Compound & Space group & System & Functional & Remark & Result \\
\hline
AuSb$_3$O$_6$ & P2/m & - & WC & - & V/N 15 Å³/atom \\
C$_{20}$H$_8$S$_2$ & P2$_1$/c & pressurized to 1.5 GPa & r2SCAN+D3(BJ)-ATM & doubtful: the result may have an error that comes from the set-up or the analysis & conduction-band effective mass 7.60 m₀ \\
Ti$_2$Ru$_4$Ni$_2$B & I4/mmm & - & MACE-MPA-0 (machine-learned potential) & - & V/N 13 Å³/atom \\
Ni$_2$AgCu$_5$ & C2/m & (010) biaxial strain, ε$_∥$ = +2%, ε$_⊥$ = 0 & r²SCAN & - & density of states within about 0.2 eV of the Fermi energy 0.487 states/eV per atom; spin polarisation near the Fermi level -27.68 %; maximum local spin moment 0.475 μB \\
Ca$_2$HgO$_3$ & P-3m1 & - & r²SCAN & doubtful & m$_h$* (harmonic average over directions) 0.816 m₀ \\
TaRuPt$_4$ & F-43m & - & HISS & - & spin polarisation near the Fermi level -28.77 %; maximum local spin moment 2.261 μB \\
Au$_8$Ag$_3$ & C2/m & biaxially strained by -1.5% in the (001) plane & vdW-DF-cx & - & V/N 17 Å³/atom \\
Ta$_2$CSeTe & P3m1 & - & rev-vdW-DF2 & - & frequency of the lowest Γ-point optical mode (negative values denote imaginary frequencies) 87.31 1/cm \\
RhRu7 & P-6m2 & at 10 GPa & LDA & - & density of states within about 0.2 eV of the Fermi energy 1.390 states/eV per atom \\
germanium monosulfide & F-43m & - & r2SCAN+rVV10 & - & energy relative to the rock-salt phase 362.0 meV atom⁻¹ \\
Mg$_3$Ga$_3$Si$_2$SbO$_{14}$ & P321 & - & TM & - & m$_h$* (harmonic average over directions) 3.207 m₀ \\
SnZrO$_3$ & Amm2 & - & r²SCAN & - & m$_h$* (harmonic average over directions) 0.575 m₀; median optical transition energy 6.588 eV \\
SrCuSF & P4/nmm & ε_[001] = -2.4%, uniaxial & HSE06 & - & average Poisson strain 0.743 % \\
MnRh & Pmma & - & GGA-PBEsol & not the ground state; doubtful & theoretical VBM–CBM gap 0.0 eV \\
ordered MnSe$_{0.5}$Te$_{0.5}$ & P3m1 & - & optB88-vdW & not the ground state & V/N 28 Å³/atom \\
TiMnCrO$_6$ & P312 & - & GGA-PBEsol & not the ground state & formation energy from the elements -2.2 eV atom⁻¹ \\